Calculated properties

Li2CdBr4 (I-42m) / evGW0 from r2SCAN / lowest direct quasiparticle bandgap at the evGW₀ level 6.28 eV